Formula, Symmetry, Case, Functional, Remark, Surface energy γ [J/m2]
Al3B2As5, "Imm2, orthorhombic", "(100) surface plane, slab thickness = 7.4 Å", DFT (PBEsol), -, 0.79
CsTeSe3, "P2_1/c, monoclinic", "(001) surface plane, slab thickness = 6.5 Å", hybrid DFT (HSE06), -, 0.16
YScCu2Ga2, "P-3m1, trigonal", "(11-20) surface plane, slab thickness = 8.5 Å", PET-MAD-S 1.6 (machine-learned potential), -, 1.67
FeCu2Al4, "I4/mmm, tetragonal", "(101) surface plane, slab thickness = 7.6 Å", WC, doubtful: it includes the strain energy of another functional's geometry, 1.81